Q: What does r²SCAN+D3(BJ)-ATM give for O_F (site 1 of 3) in monoclinic CaCuF5 (space group C2/c, no. 15) (10% O doping) (remark: not the ground state; doubtful: the run may have ended in a false, metastable or unconverged electronic or spin state)?
A: The net spin magnetization integrated over the cell is 3 Bohr magnetons and the largest single-site spin moment (m_max) is 1.226 Bohr magnetons.